Computed values

A surface W atom (bonded to 10 W, and to Si of the adsorbate; level with the adsorbate-free surface's top heavy atom) beside intact adsorbed SiH2Cl2 on bare W(110) surface (coverage 0.88 per nm²) was studied in RPBE ΔSCF on r2SCAN+rVV10 geometries (remark: its lab check passed, but had no case like this; at best metastable, as a reacted form is lower), where its core-level W 4f7/2 binding energy (from the Fermi level, calibrated to one measured line) equals 31.21 eV and its core-level W 4f7/2 binding-energy shift (relative to the substrate's own line) equals -0.18 eV.